V2MnCoAs2 in R3m, -4.5% biaxial strain in the (11-20) plane by GGA-PBE → strain energy 64.55 meV per atom, average in-plane stress (tensile positive) -17.77 GPa
WSeTe, sheet, +2.25% uniaxial strain along a shortest lattice vector, other dimensions held by Stillinger-Weber (force field) → strain energy 5.539 meV per atom, uniaxial stress (tension positive) 2.288 N/m
AuAgTe4 in P2/c, +1.5% uniaxial strain along [010] by GGA-PBEsol → strain energy 0.568 meV per atom, uniaxial stress (tension positive) 0.465 GPa
alumina in R-3, +1.6% biaxial strain in the (0001) plane by PET-OMat-S+D3(BJ) (machine-learned potential) → strain energy 7.545 meV per atom, average in-plane stress (tensile positive) 8.181 GPa